According to PBE, orthorhombic CoNiSn8 in No. 21 has a minimum optical phonon frequency ω_min at the Γ point (imaginary modes negative) of 46.68 cm-1.